Simulation summary

HSE06 on r2SCAN+rVV10 geometries predicts that Gd/Ta co-substituted Pca2₁ ZrO2 (Gd on 12.5% of cation sites, Ta on 12.5% of cation sites) (stress-free, one quasi-random Zr24Gd4Ta4O64 cell, uniform polarization reversal with the polar and spacer layers swapping roles) (remark: 4f levels left out) has a computed E_g (at the transition state) of 5.37 eV. ωB97M-V//r2SCAN+rVV10 with a CCSD(T) cluster correction predicts that the reaction H* + H* → H2(g) (recombinative desorption; both atoms leave one Ge atom) with both atoms from the first of two neighbouring top atoms that aren't dimerised (GeH-H and GeH-H) on H-passivated Si(001)-(2×1) (2.36 nm² cell) (remark: not checked against measurements; includes a rearrangement after desorption) has a desorption energy of the gaseous product of -0.17 eV. r2SCAN molecular dynamics gives the recoil ejection of SiH from the surface of Si0.5Ge0.5(100)-(2×1), with one H on each dimer atom (kick along the outward normal to the group SiH as a whole, which has 3 Si-Ge bonds to the surface and whose Si lies 1.47 Å below the highest atom, 1.22 nm² cell at 0 K) (remark: not checked against measurements) a recoil ejection threshold of 8.15 eV and a recoil threshold energy normalised by the frozen-atom removal energy of 1.25. r2SCAN molecular dynamics gives one impact of a neutral 15 eV He atom on bare W(100) (incident along the normal, on a line that passes 1.87 Å from W at the top and 1.94 Å from W at the top, slab at 0 K, depths below the host's highest atom, negative above it) (remark: one trajectory, not a mean) a PE gain (t = 79.4 fs) of 0.83 eV. rev-vdW-DF2 gives the reaction H2* + O* → OH* + H* on Ru/Si-terminated CsCl-type RuSi(110) (remark: this method missed its lab check) an activation energy relative to the separately adsorbed reactants of 0.77 eV. r2SCAN with HSE06 band edges gives Rh incorporated on the Si sublattice (Rh_Si) in beta-trisilicon tetranitride (remark: such peaks were too low in GaN) a photoluminescence peak energy for radiative recombination of a conduction-band electron with the defect in charge state 0 of 2.70 eV. rev-vdW-DF2 predicts that the reaction Mo(Cp)* → Mo(cyclo[CCHCHCHCH])* + H* on Si-terminated tetragonal MoSi2(112) (remark: this method missed its lab check) has an activation energy from the adsorbed reactant of 2.10 eV. optB88-vdW//rev-vdW-DF2 gives NH2NH adsorbed on the Rh(111) surface with 1.3 preadsorbed acetylacetonate ligands per nm² (1.57 nm² cell, acac: acetylacetonate) (remark: the same calculation in rev-vdW-DF2 missed its lab check on clean surfaces; the clean surface's cell may differ in width) a ΔΔE_ads vs. clean surface (positive = weaker binding) of -0.08 eV. r2SCAN ΔSCF gives an O atom (neighbours Ga at 1.88 Å (which has 5 O), Zn at 2.00 Å (4 O), In at 2.11 Å (5 O); 2.81 Å from the defect) at interstitial H (charge -1; as H on metal; nearest metals Zn at 1.7 Å, In at 1.9 Å, Zn at 2.8 Å, Zn at 2.9 Å and Zn at 3.2 Å) in amorphous In-Ga-Zn oxide (In:Ga:Zn = 1:3:6) (remark: not checked against measurements; a learned potential made the glass; usually not the lowest form at this charge; without the cell's charged background, about 0.2 eV higher per unit of positive charge) an oxygen 1s core-level binding energy minus its mean value in the film without defects of -0.70 eV. HSE06 predicts that wz-Al0.75Sc0.25N with a cation-site Y concentration of 4.17% (stress-free, one quasi-random Al34Sc12Y2N48 cell) (remark: the same calculation in r2SCAN+rVV10 missed its lab check) has a basal-plane high-frequency permittivity ε_∞,11, 3 ∥ c of 4.70 and an ε∞ (E ∥ c) of 4.87. optB88-vdW//rev-vdW-DF2 predicts that CH3 adsorbed on Ru(10-11) (0.93 nm² cell) (remark: at best metastable in rev-vdW-DF2; a forced packing, past saturation) has an adsorption energy per adsorbate averaged over the adlayer, 11.9 per square nanometre, negative if bound of -1.56 eV and an adsorption energy per adsorbate averaged over the adlayer, 13.0 per square nanometre, negative if bound of -1.36 eV. r2SCAN+rVV10 gives the reaction SiHCl3(g) → SiHCl2* + Cl* (dissociative adsorption) at the two atoms of one dimer (bare Si and bare Si) on H-terminated Si0.25Ge0.75(001)-(2×1) apart from the reaction site (2.51 nm² cell) (remark: this method missed its lab check on barriers; one random arrangement of the alloy) an E_a from the adsorbed state of 0.23 eV, a transition state energy with respect to the isolated reactants of -0.16 eV, a reverse activation energy of 2.22 eV and an energetic span of the reaction path (largest rise from any state to a later one) of 0.23 eV. PBE0-D3(BJ)//ωB97X-D3(BJ) gives the gas-phase reaction e + WHF3 → WHF2 + F⁺ + 2e (remark: not checked against measurements; a ground state's spin is unsure) a thermodynamic energy threshold E_thr at 0 K of 22.88 eV. RPBE//rev-vdW-DF2 gives adsorbed NH on the Al/Sc-terminated (111) surface of Al3Sc (1.16 nm² cell) (remark: not checked against measurements) an E_form per adsorbate (mean, 0.9 nm⁻², reference states NH3(g), H2(g)) of -0.71 eV, an E_form per adsorbate (mean, 3.4 nm⁻², reference states NH3(g), H2(g)) of -0.82 eV, an E_form per adsorbate (mean, 5.2 nm⁻², reference states NH3(g), H2(g)) of -0.76 eV, an E_form per adsorbate (mean, 6.9 nm⁻², reference states NH3(g), H2(g)) of -0.74 eV and an E_form per adsorbate (mean, 10.3 nm⁻², reference states NH3(g), H2(g)) of -0.66 eV. RPBE ΔSCF on r2SCAN+rVV10 geometries predicts that a Cl atom (bonded to Si of the surface; one of 3 alike) of reacted InCl3 (split into In (on Ni) and 3 × Cl (on Si)) on NiSi(010) (clean surface, Pnma indexing, b = shortest axis) (coverage 0.89 per nm²) (remark: its lab check passed, but had no case like this; the thin slab distorts; the surface is metastable, as it has a lower form; other products may be lower) has a binding energy of the Cl 2p3/2 photoemission line (zero at the Fermi level, calibrated using one measured line) of 198.85 eV. r2SCAN + T-matrix and Boltzmann transport predicts that Si incorporated on the In sublattice (Si_In) in ZB indium monophosphide (charge +1, no free-carrier scattering, 1e20 defects/cm³, 300 K, relaxation-time approximation) (remark: this method missed its lab check on dopants that give free carriers; the defect's scattering is probably a little low) has a phonon frequency at 50% thermal conductivity accumulation of 1.2 THz and a phonon MFP Λ at κ_cum/κ_L = 50% of 540 nm. r2SCAN predicts that an O atom (bonded to 3 In; 3.11 Å from the defect) at interstitial H (charge -1; as H on metal; nearest metals Ga at 1.6 Å, Zn at 2.1 Å, Ga at 3.2 Å, Zn at 3.4 Å and In at 3.7 Å) in InGaZnO4 (amorphous, low density, 4.75 g/cm³) (remark: such values missed their lab check; a learned potential made the glass; usually not the lowest form at this charge) has a nuclear quadrupole coupling constant C_Q of ¹⁷O of 5.13 MHz and an asymmetry η_Q of the quadrupole coupling tensor of 0.47. B2GP-PLYP-D3(BJ)//ωB97X-D3(BJ) gives the gas-phase dissociative ionization e⁻ + Ir(Me-amd) → Ir + Me-amd⁺ (rearranged) + 2 e⁻ (Me-amd: N,N'-dimethylacetamidinato) (remark: not checked against measurements; includes a large, rough spin-orbit shift) a thermodynamic energy threshold E_thr at 0 K of 11.38 eV. HSE06+rVV10 on r2SCAN+rVV10 geometries gives one Cd atom on free-standing graphene with a divacancy (remark: not checked against measurements) a through-plane migration barrier across the sheet from the deepest site of 2.22 eV. unimolecular rate theory on ωB97M-V//PBE0-D3(BJ) predicts that gaseous CH3C(O)CHO (10 Pa in 100 Pa of N2) (remark: this method missed its lab check on main-group rates; faster routes may be missing) has a log10(k_max / s⁻¹) for total one-step unimolecular decomposition at 100 °C, with k_max an upper bound of -23.1, a log10(k_max / s⁻¹) for total one-step unimolecular decomposition at 200 °C, with k_max an upper bound of -14.5, a log10(k_max / s⁻¹) for total one-step unimolecular decomposition at 300 °C, with k_max an upper bound of -9.1, a log10(k_max / s⁻¹) for total one-step unimolecular decomposition at 400 °C, with k_max an upper bound of -5.5 and a temperature at which the maximum estimate of the total one-step unimolecular dissociation rate reaches 0.01 s⁻¹ of 540 °C. LDA on rescaled PBEsol geometries predicts that the (465) facet of copper (space group Fm-3m, cubic) (unreconstructed, vicinal to (111)) (remark: not checked against measurements) has a surface energy γ of 1.94 J m⁻². In the lab, Cu (Fm-3m) shows a mean surface energy of 1.72 J/m² (polycrystal). RPBE + harmonic transition-state theory on rescaled rev-vdW-DF2 geometries and vibrations predicts that N diffusion into the Mo(110) surface (the most weakly bound atom of an adsorbed layer of 5.3 N atoms/nm² (3 per cell), with the others left on the surface, from its most stable site up to 2.15 Å deep to that 2.15 to 4.3 Å deep) (remark: not checked against measurements) has a log₁₀ rate constant (s⁻¹) at 200 °C of -2.3, a log₁₀ rate constant (s⁻¹) at 300 °C of 0.4 and a log₁₀ rate constant (s⁻¹) at 400 °C of 2.2. transition-state theory on optB88-vdW//r2SCAN+rVV10 predicts that the reaction O-[C3H9Si]* + Hf(NMe2)4 → O-Hf(NMe2)3* + [C3H9Si]NMe2 (Hf(NMe2)4 = tetrakis(dimethylamido)hafnium) at a full inhibitor layer of (dimethylamino)trimethylsilane (bound by SiMe3(NMe2) + H* → SiC3H9* + C2H7N; 3.4 per nm²), less one molecule per cell, on amorphous TiO2 with 4.1 OH/nm² (1.46 nm² cell, gas at 10 Pa) (remark: not checked against measurements; an unconfirmed saddle; one patch of a glass that a learned potential made; with estimated vibrations) has a decadic logarithm of the rate coefficient in s⁻¹ for reaction out of the adsorbed state at 250 °C of -10.2. B3LYP-D4/C-PCM with 12 explicit outer waters gives aqueous [HfF(OH)3(H2O)3] (capped octahedral, singlet) an av. Hf–F bond distance of 2.054 Å, a d_avg(Hf–OH) of 2.092 Å, a mean bond length ⟨Hf–O_w⟩ of 2.308 Å, a H-bond count with outer waters (solute as donor) of 9 and a number of solute–outer water hydrogen bonds with the solute as acceptor of 7. PBEsol predicts that the band of the bend of OH bonded to Si (the lower in wavenumber of 2 such; 2 modes per cell) at the reacting site after the step O-HfCl3* + N2H4 → O-HfCl2(NHNH2)* + HCl (earlier: HfCl4 binds at O-H and loses Cl as HCl) on hydroxylated α-cristobalite SiO2(101) (single silanols, 4.9 OH/nm²) (1.6 nm² cell) (remark: not checked against measurements; the product may have lower forms; less sure, as it couples to atoms that were held; rough, from few k-points) has an absolute IR intensity A per cell (E ∥ surface, both directions summed) of 190 km/mol. DD-RSH-CAM predicts that P incorporated on the O sublattice (P_O) in α-gallium sesquioxide (remark: an unsure finite-size correction; the host's gap may be too wide; this method missed its lab check) has a (7+/5+) level relative to the valence band maximum of 3.11 eV and a (7+/5+) level's depth below the conduction band minimum of 2.79 eV. RPBE on rescaled r2SCAN geometries gives an interstitial B atom (B_i) in ruthenium monoaluminide (space group Pm-3m, cubic) (most stable site, B next to 2 Al and 4 Ru, B taken from α-rhombohedral B) (remark: not checked against measurements) a dissolution energy neglecting zero-point vibrations of 0.83 eV. PBE0-D3(BJ)/SMD//B3LYP-D4 predicts that Si–O scission in Si(OH)F2-OH(aq) by HF + H3O⁺ (3 further explicit waters, etchant at 1 mol/L, its parts already together, associative path) (remark: this method missed its lab check; the change with temperature is unreliable) has a per-bond log10 TST rate (rate in s⁻¹) for 1 M preassociated etchant at T = 80 °C of 3.9. r2SCAN+rVV10 gives polar orthorhombic (Pca2_1) HfO2, Sc on 6.25% of cation sites, compensating O vacancies on 1.56% of O sites, uncompensated O vacancies on 3.12% of O sites (stress-free, one quasi-random Hf30Sc2O61 cell) a V per cation of 32.99 Å3 and a d_polar, anion average, referenced to fluorite sites of 0.279 Å. rev-vdW-DF2 gives N(CH3)2 ligand loss from Al(N(CH3)2)(CH3)2* to give Al(CH3)2* and N(CH3)2* on aluminum-terminated γ-TiAl(110) (remark: this method puts whole depositions too far uphill) a surface reaction energy ΔE, each adsorbate in its own cell of 0.38 eV. r2SCAN-D4/SMD//B3LYP-D4 with no outer waters gives the aqueous-phase conversion of [Fe(H2O)6]³⁺ to [Fe(C6H5O3)(H2O)4]²⁺ by uptake of C6H5O3⁻ and loss of 2 H2O (ligand, in any protonation state: maltolate) (remark: the same calculation in ωB97M-V/SMD missed its lab check; the method's mean absolute error on like measurements is 8.8 log units) a log10 K_assoc at T = 25 °C of 31.7. r2SCAN predicts that Ni3Mg2P (space group R-3m, rhombohedral) (r2SCAN structure) has a (ρ₀λ)_a, constant mean free path of 16.7 ×10⁻¹⁶ Ω m², a resistivity–mean free path product for transport along c, constant-λ approximation of 5.99 ×10⁻¹⁶ Ω m² and a ratio λ/⟨σ⟩ of mean free path to direction-averaged conductivity (constant λ) of 10.5 ×10⁻¹⁶ Ω m².